First-principles data

At the TPSS level, Zr$_{4}$CaSr$_{3}$O$_{12}$ (P$\bar{4}$2m) (remark: doubtful: it includes the strain energy of another functional's geometry) shows an energy of mixing ΔE$_{mix}$ (reference states: SrZrO$_{3}$ and CaZrO$_{3}$, both in space group I4/mcm) of 2.445 meV per atom.
According to r2SCAN0, Zr$_{2}$CaSrO$_{6}$ (I$\bar{4}$2m) (remark: doubtful: it includes the strain energy of another functional's geometry) has an energy of mixing ΔE$_{mix}$ (reference states: SrZrO$_{3}$ and CaZrO$_{3}$, both in space group I4/mcm) of -0.201 meV per atom.